First-principles data

Q: What does DFT (PBEsol) give for As₂Au₅Sn in Immm, #71?
A: The lattice constant a is 3.977 Å, the lattice constant b is 5.580 Å, the lattice constant c is 14.01 Å, the density is 13.39 g/cm³, the mean distance to the nearest neighbour is 2.679 Å and the mean distance from Au to its 9 nearest neighbours is 2.868 Å.

Q: What does r2SCAN meta-GGA give for Si₂Ta₃ in P4/mbm, #127?
A: The lattice constant a is 6.679 Å and the lattice constant c is 3.501 Å.

Q: What does DFT (PBEsol) give for CoGePt in P3m1, #156?
A: The lattice constant a is 4.039 Å and the lattice constant c is 5.703 Å.

Q: What does r2SCAN meta-GGA give for GePt₂SiTi₂ in R3m, #160?
A: The lattice constant a is 4.176 Å and the lattice constant c is 40.95 Å.

Q: What does HSE06 hybrid DFT give for fluorine replacing chlorine in Cl₆MgRbRh in P312, #149 (1 in every 18 substituted)?
A: The lattice constant a is 6.267 Å, the lattice constant c is 7.367 Å, the mean distance from the doped site to its 2 nearest neighbours is 2.012 Å and the change in volume per atom is -2.953 %.

Q: What does r2SCAN meta-GGA give for Sb substituting for Sn (8-fold site) in Sr5Sn3 in Fmmm (1 in 12)?
A: The lattice constant a is 12.18 Å, the lattice constant b is 12.18 Å, the lattice constant c is 16.31 Å, the mean distance from the doped site to its 8 nearest neighbours is 3.661 Å and the change in volume per atom is -0.469 %.

Q: What does HSE06 hybrid DFT give for nitrogen replacing oxygen (site 5 of 5) in MgO₅TiZr in Cmc2₁, #36 (5% N-doped)?
A: The lattice constant a is 3.818 Å, the lattice constant b is 10.06 Å, the lattice constant c is 10.32 Å, the mean distance from the doped site to its 3 nearest neighbours is 2.129 Å and the change in volume per atom is 0.700 %.

Task: estimate the r2SCAN meta-GGA result for copper replacing cobalt in Al₂CoNi₂Pt in P4mm, #99 (1 in every 4 substituted).
Answer: lattice constant a 2.880 Å, lattice constant c 8.863 Å, mean distance from the doped site to its 13 nearest neighbours 2.671 Å and change in volume per atom 0.556 %

Q: What does r2SCAN meta-GGA give for Pd₅Te in Cmmm, #65?
A: The lattice constant a is 4.135 Å, the lattice constant b is 11.44 Å, the lattice constant c is 4.059 Å, the density is 11.41 g/cm³, the mean distance to the nearest neighbour is 2.780 Å and the shortest distance between two atoms is 2.777 Å.

Q: What does DFT (PBEsol) give for gallium replacing cobalt in Co₄Ni₄Pt₅ in P-1, #2 (1 in every 8 substituted)?
A: The lattice constant a is 3.671 Å, the lattice constant b is 6.916 Å, the lattice constant c is 6.893 Å, the mean distance from the doped site to its 12 nearest neighbours is 2.632 Å and the change in volume per atom is 0.849 %.

Q: What does r2SCAN meta-GGA give for Ga₄In₃Sb₇ in I-4m2, #119?
A: The lattice constant a is 4.464 Å and the lattice constant c is 44.27 Å.

Q: What does r2SCAN meta-GGA give for nitrogen replacing sulfur in AuGaS₂ in R-3m, #166 (1 in every 14 substituted)?
A: The lattice constant a is 3.563 Å, the lattice constant c is 21.32 Å, the mean distance from the doped site to its 4 nearest neighbours is 2.008 Å and the change in volume per atom is -3.115 %.

Task: estimate the r2SCAN meta-GGA result for a freestanding sheet of CoSTe.
Answer: lattice constant a 3.364 Å and height between the outermost atoms 2.799 Å

Task: estimate the r2SCAN meta-GGA result for zinc replacing gallium (site 1 of 5) in AlAs₃Ga₅P₃ in P3m1, #156 (1 in every 15 substituted).
Answer: lattice constant a 3.925 Å, lattice constant c 19.30 Å, mean distance from the doped site to its 4 nearest neighbours 2.415 Å and change in volume per atom -0.252 %

Task: estimate the r2SCAN meta-GGA result for Sn substituting for Sc (site 3 of 3) in Sc2Se3 in R-3 (1 in 16).
Answer: lattice constant a 6.721 Å, lattice constant c 19.06 Å, mean distance from the doped site to its 6 nearest neighbours 2.811 Å and change in volume per atom 0.736 %

Q: What does r2SCAN meta-GGA give for iodine replacing bromine (3-fold site) in Br₅Cs₃Li₂ in Cm, #8 (1 in every 15 substituted)?
A: The lattice constant a is 7.615 Å, the lattice constant b is 25.41 Å, the lattice constant c is 4.430 Å, the mean distance from the doped site to its 3 nearest neighbours is 2.776 Å and the change in volume per atom is 1.624 %.